Computed values

RbHf2Se6 (Immm) by r²SCAN+rVV10 → formation energy -1.31 eV/atom
rhombohedral MgZnNF (R-3m, rhombohedral) by DFT (r2SCAN) → volume 10.8 Å³/atom
orthorhombic Ba4In2N (Cmmm, orthorhombic) by DFT (r2SCAN) → volume 34.9 Å³/atom
orthorhombic BaPbSi2O6 (Cmcm, orthorhombic) by r²SCAN, averaged at 300 K → mean hole mass 3.58 mₑ
tetragonal Li2PtH2 (I4/mmm, tetragonal) by DFT (r2SCAN) → density 7.07 g/cm³, energy above competing phases -30 meV/atom, states at Fermi level 0.09 per eV per atom
CsGaO2 (I-42d) by DFT (r2SCAN) → static dielectric constant 11.3
CaMg3Ni2H8 (C2/c) by r²SCAN+rVV10 → electron mass in the lightest direction 0.92 mₑ, electron mass in the heaviest direction 1.67 mₑ, density-of-states mass of the electrons 1.41 mₑ, electrons' distance to the next band at their edge 0.90 eV, electrons' least distance to the next band, among the states near their edge 0.43 eV, distance from the electrons' edge to the other spin's 0.00 eV
monoclinic B4P4N4Se3 (C2/m, monoclinic) by r²SCAN with independent particles and HSE06's gap, at 589 nm → birefringence at 589 nm, if that lies below the direct gap 0.099, refractive index at 589 nm, if that lies below the direct gap 2.19
trigonal TlP (P3121, trigonal) by DFT (r2SCAN) → volume 28.1 Å³/atom
tetragonal RbCa2Nb3O10 (P4/mmm, tetragonal) by hybrid DFT (HSE06) → computed band gap 3.02 eV
orthorhombic TiRhP (Pnma, orthorhombic) by DFT (r2SCAN) → spin polarisation of the current, negative for the minority spin 0.0 %, lowest plasma frequency of any direction 1.04 eV, highest plasma frequency of any direction 1.20 eV, resistivity times mean free path 95.8 10⁻¹⁶ Ω m², resistivity times mean free path, along the best axis 87.3 10⁻¹⁶ Ω m², resistivity times mean free path, along the worst axis 110.3 10⁻¹⁶ Ω m²
K3AgBr4 (R3m) by r²SCAN+rVV10 → magnetic moment 0.00 μB/atom
monoclinic InSb2S4Cl (C2/m, monoclinic) by r²SCAN+rVV10 → computed band gap 1.49 eV
cubic RaSr2Ca (Fm-3m, cubic) by DFT (r2SCAN) → density 3.30 g/cm³, cohesive energy 1.75 eV/atom, states at Fermi level 0.931 per eV per atom
monoclinic ZnSe6 (C2, monoclinic) by DFT (r2SCAN) → volume 25.5 Å³/atom
monoclinic CsSnF5 (C2/m, monoclinic) by DFT (r2SCAN) → formation energy -2.88 eV/atom